DFT results

Crystal & Symmetry & Theory & Remark & Result \\
\hline
C$_4$H$_6$ClLiO$_6$ & P$\bar{1}$ & r2SCAN+rVV10 & - & elastic constant C$_{44}$ 6.5 GPa; elastic constant C$_{55}$ 6.5 GPa; elastic constant C$_{66}$ 12.1 GPa; elastic constant C$_{14}$ -0.6 GPa; elastic constant C$_{15}$ -1.4 GPa; elastic constant C$_{16}$ 1.2 GPa \\
Ca$_2$Ge$_4$Ni$_3$Ru & P$\bar{4}$m2 & r²SCAN & - & elastic constant C$_{11}$ 184 GPa; elastic constant C$_{12}$ 69.2 GPa; elastic constant C$_{13}$ 89.5 GPa; elastic constant C$_{33}$ 168 GPa; elastic constant C$_{44}$ 61.0 GPa; elastic constant C$_{66}$ 60.6 GPa \\
F$_4$Na$_2$OV & C2/c & r2SCAN+U & - & elastic constant C$_{44}$ 16.4 GPa; elastic constant C$_{55}$ 27.7 GPa; elastic constant C$_{66}$ 8.7 GPa; elastic constant C$_{15}$ 0.7 GPa; elastic constant C$_{25}$ -4.1 GPa; elastic constant C$_{35}$ -6.2 GPa \\
As$_4$HfPd$_4$TiZr & Pm & r²SCAN & - & elastic constant C$_{44}$ 57.8 GPa; elastic constant C$_{55}$ 52.4 GPa; elastic constant C$_{66}$ 69.9 GPa; elastic constant C$_{15}$ 4.5 GPa; elastic constant C$_{25}$ -1.8 GPa; elastic constant C$_{35}$ 6.1 GPa \\
MnAuZn2 & I-4m2 & r²SCAN & - & elastic constant C$_{11}$ 146 GPa; elastic constant C$_{12}$ 85.4 GPa; elastic constant C$_{13}$ 105 GPa; elastic constant C$_{33}$ 122 GPa; elastic constant C$_{44}$ 56.3 GPa; elastic constant C$_{66}$ 32.4 GPa \\
monoclinic ILi$_6$PS$_5$ & - & r²SCAN & - & elastic constant C$_{46}$ -1.2 GPa \\
Ca$_4$N$_4$Ta & P$\bar{1}$ & r²SCAN & - & elastic constant C$_{11}$ 175 GPa; elastic constant C$_{12}$ 49.0 GPa; elastic constant C$_{13}$ 63.4 GPa; elastic constant C$_{22}$ 170 GPa; elastic constant C$_{23}$ 56.1 GPa; elastic constant C$_{33}$ 179 GPa \\
CuInZr$_2$ & P4/mmm & r²SCAN & - & elastic constant C$_{11}$ 155 GPa; elastic constant C$_{12}$ 75.4 GPa; elastic constant C$_{13}$ 96.2 GPa; elastic constant C$_{33}$ 155 GPa; elastic constant C$_{44}$ 54.8 GPa; elastic constant C$_{66}$ 46.0 GPa \\
PdSeO$_3$ (palladium selenite) & P2$_1$/m & r2SCAN+rVV10 & - & elastic constant C$_{44}$ 35.1 GPa; elastic constant C$_{55}$ 12.0 GPa; elastic constant C$_{66}$ 17.3 GPa; elastic constant C$_{15}$ 2.9 GPa; elastic constant C$_{25}$ -7.6 GPa; elastic constant C$_{35}$ 13.4 GPa \\
GeS$_8$V$_4$ & I$\bar{4}$m2 & r²SCAN & - & elastic constant C$_{11}$ 125 GPa; elastic constant C$_{12}$ 25.4 GPa; elastic constant C$_{13}$ 39.4 GPa; elastic constant C$_{33}$ 116 GPa; elastic constant C$_{44}$ 52.9 GPa; elastic constant C$_{66}$ 40.1 GPa \\
B$_4$CrNi$_2$ & Immm & r²SCAN & - & elastic constant C$_{11}$ 370 GPa; elastic constant C$_{12}$ 145 GPa; elastic constant C$_{13}$ 151 GPa; elastic constant C$_{22}$ 533 GPa; elastic constant C$_{23}$ 156 GPa; elastic constant C$_{33}$ 555 GPa \\
MgSc2Zr3N6 & C2/m & r²SCAN & - & elastic constant C$_{11}$ 428 GPa; elastic constant C$_{12}$ 113 GPa; elastic constant C$_{13}$ 120 GPa; elastic constant C$_{22}$ 462 GPa; elastic constant C$_{23}$ 108 GPa; elastic constant C$_{33}$ 436 GPa \\
AgCaInSc & F$\bar{4}$3m & r²SCAN & - & elastic constant C$_{11}$ 69.6 GPa; elastic constant C$_{12}$ 52.4 GPa; elastic constant C$_{44}$ 39.6 GPa \\
Y2GeRuO8 & C2 & r²SCAN & elastically unstable & elastic constant C$_{44}$ 59.4 GPa; elastic constant C$_{55}$ 66.9 GPa; elastic constant C$_{66}$ -3.6 GPa; elastic constant C$_{15}$ 19.4 GPa; elastic constant C$_{25}$ -1.5 GPa; elastic constant C$_{35}$ -13.5 GPa \\
Au$_2$NiZn$_2$ & C2/m & r²SCAN & - & elastic constant C$_{44}$ 60.4 GPa; elastic constant C$_{55}$ 32.2 GPa; elastic constant C$_{66}$ 56.6 GPa; elastic constant C$_{15}$ -3.7 GPa; elastic constant C$_{25}$ 1.7 GPa; elastic constant C$_{35}$ 1.7 GPa \\
Bi$_5$La$_3$O$_{12}$ & I$\bar{4}$3m & r²SCAN & - & elastic constant C$_{11}$ 112 GPa; elastic constant C$_{12}$ 27.4 GPa; elastic constant C$_{44}$ 31.3 GPa \\